Computed values

1. AgCu4NiSn2 in Pmm2, -2% [010] uniaxial strain: r²SCAN unit-cell edge length a 4.362 Å, cell parameter along the b axis 5.493 Å, lattice parameter c 4.844 Å, ρ 9.415 g/cm³, avg. NN distance rNN 2.597 Å, shortest Ag–X distance (X in the first shell) 2.677 Å
2. Co4FePtNi12 in P-1: GGA-PBEsol magnetization M 1.0 Bohr magnetons per atom
3. Co4RuNi in P-6m2: r²SCAN+rVV10 (remark: doubtful: it includes the strain energy of another functional's geometry) enthalpy of formation 0.1 eV atom⁻¹
4. AuGaSTe in R3m, on the lattice of InGaSTe: r²SCAN+rVV10 electronic density of states near the Fermi level (within about 0.2 eV) 0.461 states/eV per atom, average Fermi velocity 4.623 10⁵ m/s
5. HfCoPdIn in P42/mmc: r²SCAN (remark: doubtful) electronic density of states near the Fermi level (within about 0.4 eV) 0.397 states/eV per atom, degree of spin polarisation around EF 9.42 %, maximum spin magnetic moment on a single atom 1.530 μ_B
6. ordered Hf0.5Ti1.5CSe in P3m1: PET-OMat-S (machine-learned potential) bulk elastic modulus 155 GPa
7. Mn2CoGe in P4/mmm, (001) biaxial strain, ε = +3%: BEEF-vdW volume per atom 13 Å³/atom
8. Na2ZnSiSe4 in I-4, at 2 GPa: MS2 hole effective mass (harmonic mean over directions) 0.577 mₑ
9. Ba2TiSnS6 in P4mm, (001) biaxial strain, ε = -1.6%: LDA (remark: doubtful: it relaxed to a cell whose proportions differ from the given one's by over 8%) electronic density of states near the Fermi level (within about 0.2 eV) 0.280 states/eV per atom, ΔE vs. the undeformed cell 2.645 meV/atom, mean biaxial stress (tension positive) -0.925 GPa
10. NiTaF6 in P4/mmm, 33% unlike-species pairs, P4/mmm ordering: LDA magnetization M 0.2 Bohr magnetons per atom
11. Ba2Cu2Cd2O5 in C2/m: HSE volume per atom 15 Å³/atom
12. Y4AgAuZn2 in Pmm2: BLYP electronic density of states near the Fermi level (within about 0.2 eV) 0.793 states/eV per atom
13. MoRu4Co3 in Cmm2: r²SCAN volume per atom 13 Å³/atom
14. MoPt3Cu2 in P4/mmm, (001) biaxial strain, ε = +1%: EAM (force field) ΔE vs. the undeformed cell 0.947 meV/atom, mean biaxial stress (tension positive) 1.082 GPa
15. YScO3 in Pmn21: HSE enthalpy of formation -3.6 eV atom⁻¹
16. Sn2HfF8 in C2/m: HSE calculated Eg^dir 5.154 eV